r²SCAN run on InSn3Se4 (P4/mmm), (110) surface, 11.8 Å film finished: average nearest-neighbor distance = 2.743 Å, separation of the film's two opposite outermost atomic planes = 9.084 Å, minimum distance between any two atoms = 2.694 Å
r²SCAN run on Ti2InN (#194), Cd_In, substituted fraction x = 1/8 finished: D(E) averaged from about 0.4 eV below to about 0.4 eV above E_F = 0.506 states/eV per atom
r²SCAN run on CaIrO4 (P21/c), Pt substituting for Ir, 1 in 4 finished: lattice parameter a = 5.419 Å, b-axis length = 5.144 Å, c = 5.119 Å, avg. dopant–NN distance (6 neighbors) = 1.983 Å, change in average atomic volume = 0.369 %
LDA run on wolframite-type FeVO4, (001)-oriented surface, thickness t = 9.5 Å (remark: not the ground state) finished: net spin moment = 0.8 μB/atom
LDA run on TiSe (Pnma) finished: D(E) averaged from about 0.4 eV below to about 0.4 eV above E_F = 0.661 states/eV per atom
PBEsol run on Mg2RhBiO6 (R3), Co substituting for Rh, 1 in 4 finished: D(E) averaged from about 0.4 eV below to about 0.4 eV above E_F = 0.366 states/eV per atom
PBEsol run on Sc4BiAsSe2 (#10), P_Se (site 2 of 2), substituted fraction x = 1/8 finished: D(E) averaged from about 0.4 eV below to about 0.4 eV above E_F = 0.416 states/eV per atom
HSE12s run on TiRh2Si (#139) finished: D(E) averaged from about 0.4 eV below to about 0.4 eV above E_F = 0.161 states/eV per atom
HSE06 run on Ni3Fe (#166), (11-20)-oriented surface, thickness t = 7.4 Å finished: computed energy gap = 0.0 eV
PBEsol run on KO3I (#11), (010)-oriented surface, thickness t = 12.7 Å finished: ionization potential (IP) = 6.2 eV
GW (G0W0 from r2SCAN) run on GeSiO4 (I-4) finished: computed max. energy gap near E_F = 8.179 eV, computed energy gap between occupied and unoccupied states = 8.179 eV
PET-OMat-S (machine-learned potential) run on Cs2PtHgBr6 (#139), (100)-oriented surface, thickness t = 15.6 Å finished: surface energy σ = 0.1 J/m²